1. MgNb3Ru4 (Im-3m, no. 229): r2SCAN meta-GGA magnetic moment 0.00 μB per atom
2. Si2TcZr2 (P4/mbm, no. 127): r2SCAN meta-GGA (remark: the magnetic order is undecided) magnetic moment 0.05 μB per atom
3. HgZr(AsO4)2 (C2/m): r²SCAN+rVV10 magnetic moment 0.00 μB per atom
4. Au6InMg3 (P21/m, no. 11): DFT (PBEsol) magnetic moment 0.00 μB per atom
5. Cl7SeV3 (P63mc, no. 186): r2SCAN meta-GGA magnetic moment 0.00 μB per atom
6. As3SbSi2Zn2 (C2, no. 5): r²SCANh magnetic moment 0.00 μB per atom
7. Al5C3N (P63mc, no. 186): r2SCAN meta-GGA magnetic moment 0.00 μB per atom
8. Hg7Tl2 (P-31m, no. 162): r²SCAN+rVV10 magnetic moment 0.00 μB per atom
9. K2PdSe2 (Immm, no. 71): r2SCAN meta-GGA magnetic moment 0.00 μB per atom
10. MoFe2B4 (Immm): r2SCAN meta-GGA magnetic moment 0.00 μB per atom
11. LaMg6Ge2 (P4/mmm): r2SCAN meta-GGA magnetic moment 0.00 μB per atom
12. Nb2AlC MAX phase (P63/mmc): DFT (PBEsol) magnetic moment 0.00 μB per atom
13. AuRhTe4 (C2/m, no. 12): r²SCAN+rVV10 magnetic moment 0.00 μB per atom
14. Mn7Na32NbO32 (P1, no. 1): r²SCAN+U (remark: the magnetic order is undecided) magnetic moment 0.31 μB per atom
15. GaS2Sc4 (Cmcm, no. 63): r2SCAN meta-GGA magnetic moment 0.00 μB per atom
16. ZrIrCu (Imma): r2SCAN meta-GGA magnetic moment 0.00 μB per atom
17. hexagonal Ge2Sb2Te5 (P-3m1): r²SCAN+rVV10 magnetic moment 0.00 μB per atom
18. NbO32W7Zn16 (C2, no. 5): r²SCAN+U magnetic moment 0.00 μB per atom
19. Bi13O20 (P23): r²SCAN+rVV10 magnetic moment 0.00 μB per atom
20. GeTe6V (C2, no. 5): r2SCAN meta-GGA magnetic moment 0.00 μB per atom
21. CaHf7O15 (P1, no. 1): r2SCAN meta-GGA magnetic moment 0.00 μB per atom
22. KP4Pd2 (I4/mmm, no. 139): r2SCAN meta-GGA magnetic moment 0.00 μB per atom
23. HgIn4SeTe2 (P2/m, no. 10): r²SCAN+rVV10 magnetic moment 0.00 μB per atom
24. CeCuGeH (P-3m1, no. 164): HSE06 hybrid DFT magnetic moment 0.02 μB per atom